Simulation summary

When a Mn-on-Zn substitution in ZnInGaO$_{4}$ [R3m, no. 160] is calculated with HSE06 hybrid DFT (remark: this method missed its lab check on levels), the zero phonon line (hole capture at charge 0) is 2.19 eV, the relaxation energy (hole capture at charge 0) is 1.43 eV, the mean phonon energy (hole capture at charge 0) is 55 meV, the lower bound on the Huang Rhys factor (hole capture at charge 0) is 26.1, the classical barrier to nonradiative capture (hole capture at charge 0) is 0.10 eV and the emission peak if radiative (hole capture at charge 0) is 0.76 eV. When reacted HfBr4 (split into Br3Hf (on N) and Br (on Si)) on amorphous Si$_{3}$N$_{4}$ with NH$_{2}$ and NH surface densities of 4.3 and 4.3 nm⁻², respectively (θ = 0.86 nm⁻²) is calculated with r2SCAN on r2SCAN+rVV10 geometries (remark: one small patch, and a learned potential made the glass; the surface is metastable, as it has a lower form; other products may be lower), the shift of the vacuum level by the adsorbate (relative to the adsorbate-free surface) is 1.63 eV. When a C interstitial in quartz (SiO$_{2}$) [P3$_{2}$21, no. 154] (total spin moment of 0 μB in the 0 charge state and 1 μB in the -1 charge state) is calculated with HISS, the mass-weighted displacement ΔQ between the charge states (0/-1) is 5.93 amu^½ Å and the largest displacement of an atom between the charge states (0/-1) is 0.63 Å. We ran LAK on r2SCAN geometries on SnO2 (P42/mnm) with Si on 2.08% of the Sn sites (5.7×10²⁰ cm⁻³) (periodic array of neutral dopants, at the undoped r2SCAN lattice, no spin-orbit coupling) (remark: not checked against measurements) and found that its band velocity relative to the undoped band's (corrected for the array's band folding, conduction band, at the level that one electron per dopant would reach) is 1, its spectral weight kept by the unfolded band (conduction band, at the level that one electron per dopant would reach) is 99 %, its share of the band on Si (conduction band, at the level that one electron per dopant would reach) is 0.5 % and its share of the band on the replaced atom before doping (conduction band, at the level that one electron per dopant would reach) is 1.2 %. When an ordered alloy formed by replacing 1 out of every 16 Si atoms with Sn in Si [Fd$\bar{3}$m, no. 227] (Si$_{15}$Sn (F$\bar{4}$3m), uncharged cell, stretched in the [111] direction with all other strains free to relax) is calculated with r2SCAN meta-GGA, the shortest Si-Si distance (among the unstrained crystal's neighbours, at the highest stress) is 2.37 Å, the longest Si-Si distance (among the unstrained crystal's neighbours, at the highest stress) is 2.89 Å, the shortest Si-Sn distance (among the unstrained crystal's neighbours, at the highest stress) is 2.58 Å and the longest Si-Sn distance (among the unstrained crystal's neighbours, at the highest stress) is 2.80 Å. We ran ωB97M-V//ωB97X-D3(BJ) on the gas-phase dissociation Si(nPr)Cl2 → Si(nPr)Cl + Cl (remark: not checked against measurements) and found that its bond dissociation energy at 0 K is 3.29 eV. When Sn(NMe2)4 adsorbed on fluorinated monoclinic HfO2(-111), with 18.3 F per nm² (molecular adsorbate, areal density 0.76 nm⁻²) is calculated with r2SCAN+rVV10 (remark: not checked against measurements; the surface is metastable, as it has a lower form; a bond of the surface opens), the adsorption energy (negative if bound) is -2.39 eV. When the gas-phase reaction VEt4 + NH3 → VEt3(NH2) + C2H6 is calculated with transition-state theory on ωB97M(2)//PBE0-D3(BJ) (remark: not checked against measurements; the barrier from the reactants' complex may be much higher), the log10 of the rate per molecule in s⁻¹ under 100 Pa of the co-reactant (200 °C) is -5.8, the log10 of the rate per molecule in s⁻¹ under 100 Pa of the co-reactant (300 °C) is -4.4 and the log10 of the rate per molecule in s⁻¹ under 100 Pa of the co-reactant (400 °C) is -3.4. When the aqueous cleavage of the Y-O bond of Y(OH)2(H2O)-OSi(OH)3 (a cluster model of a silicate of Y) by acid hydrolysis with H3O⁺ (hydrolytic pathway, 1 M etchant, 3 added explicit waters) is calculated with ωB97M-V/C-PCM//B3LYP-D4 (remark: this method missed its lab check; the metal has fewer neighbors than in many solids, so may react far more easily than its film; the metal may hold too few waters; ωB97M-V's barriers on metals are below measured ones; forms with a further bridge, which can be much lower, were left out), the Gibbs energy barrier at 25 °C (largest rise from the reactants or any minimum reached first) is 45.6 kJ/mol and the log10 of the Eyring rate per bond in s⁻¹ (25 °C, 1 mol/L of etchant) is 4.8. When the reaction H2 → H* + H* (on the surface's metal atoms) on Mo(110), with half a layer of O in threefold hollows (2×1) (1.12 nm² cell, gas at 10 Pa) is calculated with transition-state theory on r2SCAN+rVV10 (remark: this method missed its lab check on barriers; assumes that the H is carried off), the log10 of the net rate per site in s⁻¹, ignoring competing reactions (150 °C) is 4.0, the log10 of the net rate per site in s⁻¹, ignoring competing reactions (250 °C) is 3.7, the log10 of the net rate per site in s⁻¹, ignoring competing reactions (350 °C) is 3.6 and the log10 of the net rate per site in s⁻¹, ignoring competing reactions (450 °C) is 3.5. When CH* on Al/Sc-terminated Al$_{3}$Sc(111) (slab area 1.16 × 10⁻¹⁴ cm² per cell) is calculated with optB88-vdW//rev-vdW-DF2 (remark: not checked against measurements; lies above a mixture of thinner and denser layers in rev-vdW-DF2), the mean formation energy per adsorbate (5.2 per nm², against CH4(g) and H2(g)) is 1.11 eV. When gaseous In(SiH3)2 (name: bis(silyl)indium) is calculated with binary-encounter-Bethe (BEB) theory on Hartree-Fock orbitals with an ωB97M-V threshold (remark: not checked against measurements), the total electron-impact ionization cross section at 8 eV is 0.291 Å², the total electron-impact ionization cross section at 10 eV is 0.988 Å², the total electron-impact ionization cross section at 12 eV is 1.85 Å², the total electron-impact ionization cross section at 15 eV is 3.83 Å², the total electron-impact ionization cross section at 20 eV is 7.10 Å² and the total electron-impact ionization cross section at 30 eV is 11.1 Å². When a bilayer of WSSe (Se-W-S from the bottom) on WSSe (S-W-Se from the bottom) sliding from AbA BcB to AbA CaC stacking (sites lettered from the bottom, anions in capitals) is calculated with r2SCAN+rVV10 (remark: not checked against measurements), the energy of a shear domain wall (Frenkel-Kontorova model) is 0.883 eV/nm, the energy of a tensile domain wall (Frenkel-Kontorova model) is 1.401 eV/nm and the width of a tensile domain wall (Frenkel-Kontorova model) is 7.53 nm. When the surface reaction NH$_{2}$_ads + O_ads → NH_ads + OH_ads on Al-terminated θ-CuAl$_{2}$(001) is calculated with rev-vdW-DF2 (remark: this method missed its lab check; the saddle has no imaginary mode on a rigid slab), the activation barrier from the separately adsorbed reactants is 1.30 eV. When *CH$_{3}$C + *O → *CH$_{2}$C + *OH on Ru(10$\bar{1}$5) is calculated with RPBE//rev-vdW-DF2 (remark: not checked against measurements), the reaction energy (each species adsorbed separately) is 0.03 eV. We ran B2GP-PLYP-D3(BJ)//ωB97X-D3(BJ) on gaseous NiO(OH)⁺ (quintet, cation of: hydroxooxonickel) (remark: the singlet is spin-contaminated, so the true gap may differ much; a ground state's spin is unsure) and found that its electronic energy of the singlet relative to the quintet is 0.58 eV. When a Si-on-N substitution in wurtzite AlN [P6$_{3}$mc, no. 186] (total spin moment of 3 μB in the +2 charge state and 2 μB in the +1 charge state) is calculated with DD-r2SCAN (remark: the spin is unsure; such values missed their lab check), the emission width at 0 K (electron capture at charge +2) is 0.53 eV and the emission width at 0 K (hole capture at charge +1) is 0.50 eV. When the reaction Si-O + HF → Si-F + H-O of one molecule with one Si-O bond in amorphous silicon oxyfluoride (SiOF) whose F atomic fraction is 7% (represented by Si$_{36}$F$_{8}$O$_{68}$) (attack on Si bonded to 1 F and 3 O, at one 1.62 Å bond chosen for a low-energy TS, the leaving O linking 2 Si at 122°) is calculated with r2SCAN+rVV10 (remark: the glass is a bond-switching model), the zero-point correction to the energy of the molecule beside the bond before it reacts (relative to the free gas and the empty glass) is 0.08 eV. When the pre-reaction complex of the gas-phase reaction SiCl$_{3}$(CH$_{2}$CH$_{2}$CH$_{3}$) + Si(OH)$_{2}$(OSiH$_{3}$)$_{2}$ → Si(OH)(OSiH$_{3}$)$_{2}$(OSiCl$_{2}$(CH$_{2}$CH$_{2}$CH$_{3}$)) + HCl (singlet; second reactant: a molecular model of a geminal silanol; surface modeled: silica) is calculated with ωB97X-D3(BJ), the Si-Cl distance (bond that the reaction breaks) is 2.05 Å, the Si-Cl Mayer bond order (bond that the reaction breaks) is 1.14, the H-O distance (bond that the reaction breaks) is 0.96 Å, the H-O Mayer bond order (bond that the reaction breaks) is 0.92, the Si-O distance (bond that the reaction forms) is 4.32 Å and the Si-O Mayer bond order (bond that the reaction forms) is 0.00. When the Zr adatom on ZrSi(001) (CrB-type, Si/Zr-terminated) (ideal bulk termination) is calculated with r2SCAN meta-GGA (remark: not checked against measurements; its lowest form is Zr on Si's site plus Si adatom; uses lower magnetic states in which it wasn't relaxed; this ideal face wouldn't be stable in equilibrium), the effective formation energy (against the bulk, stoichiometric crystal at 300 °C) is 1.65 eV. We ran r2SCAN+rVV10 on indium cluster (n = 6) on a monolayer WSe$_{2}$ support (most favorable adsorption geometry found, cluster unreacted with the surface) (remark: this method missed its lab check) and found that its binding energy per atom against isolated adatoms (positive if bound) is 0.89 eV, its binding energy per atom against free atoms (positive if bound) is 1.80 eV, its energy to split into adsorbed clusters of 4 and 2 atoms is 1.63 eV and its energy to split into adsorbed clusters of 3 and 3 atoms is 2.28 eV. We ran transition-state theory on r2SCAN+rVV10 on the reaction [C4H9S]* + AlMe2(OiPr) → Me* + [C4H9S]AlMe(OiPr) (AlMe2(OiPr) = isopropoxodimethylaluminium) at a full inhibitor layer of butanethiol (bound by BuSH → C4H9S* + ½ H2; 6.1 per nm²) on clean Cu(111) (at a gas pressure of 10 Pa, in a 1.48 nm² simulation cell) (remark: not checked against measurements; from a constrained structure, not a true saddle; the final products' energy is unknown; with estimated vibrations) and found that its log10 of the net rate per site in s⁻¹, ignoring competing reactions (150 °C) is -40.2, its log10 of the net rate per site in s⁻¹, ignoring competing reactions (250 °C) is -32.9 and its log10 of the net rate per site in s⁻¹, ignoring competing reactions (350 °C) is -27.8. When a C atom (bonded to 4 Si at 1.87 to 1.88 Å; 0.8 Å into the 4H-SiC from the interface) in a stack of SiO$_{2}$ on (11$\bar{2}$0)-oriented SiC (4H polytype) is calculated with PBEsol ΔSCF on HSE06 geometries (remark: atoms' shifts narrowly missed their lab check; one small model of the interface), the core-level C 1s binding-energy shift (relative to the mean line inside the 4H-SiC) is 0.12 eV, the initial-state part of the C 1s shift (relative to the mean line inside the 4H-SiC) is -0.15 eV and the final-state (screening) part of the C 1s shift (relative to the mean line inside the 4H-SiC) is 0.27 eV. When the gas-phase reaction BHCl2 → BCl + HCl is calculated with optB88-vdW//PBE0-D3(BJ) (remark: not checked against measurements), the reaction enthalpy at 298 K is 351.1 kJ/mol.